DFT results

We ran r²SCAN on Hf₂La₂O₅S₂ (#139) and found that its mean atomic volume is 18 Å³ per atom. When SnPd₅Mg₂ (#55) is calculated with r²SCAN, the mean atomic volume is 16 Å³ per atom. When Cd₂SeS (#115) is calculated with HSE06, the mean atomic volume is 27 Å³ per atom. When Pd₄SrSi₂ (#65) is calculated with r²SCAN, the mean atomic volume is 17 Å³ per atom.